Calculated properties

r²SCAN+rVV10 predicts that a Si atom (in Cl3Si; bonded to 3 Cl, and to Ti of the surface) of the adsorbed product of the step SiCl3* → SiCl2* + Cl* (earlier: Si2Cl6 dissociates at its bond to SiCl3; SiCl3 = trichlorosilyl) on bare TiN (100) substrate (coverage = 0.86/nm2) (remark: the program warned about the relaxation's electronic state; the product may have lower forms) has a smallest bond length d(Si–Cl) of 2.07 Å, a longest Si–Cl bond of 2.19 Å, a Si–Ti bond length to the surface of 2.62 Å and a height above the topmost non-hydrogen atom of the adsorbate-free surface of 2.4 Å.